Calculated properties

crystal & symmetry & functional & lowest optical phonon at the zone centre (negative if imaginary) [cm⁻¹] \\
\hline
AlGa2In3Sb6 & C222, orthorhombic & DFT (r2SCAN) & 47.15 \\